Calculated properties

crystal; system; functional; remark; ordinary weak-field Hall coefficient at 295 K (negative if electron-like) [×10⁻¹⁰ m³/C]
B2 RhAl; crystal structure from r2SCAN; PBEsol + Boltzmann transport with a constant relaxation time; "the same calculation in r2SCAN missed its lab check on Hall coefficients for a constant mean free path; the mean Hall coefficient's sign depends on the scattering that is assumed"; 1.07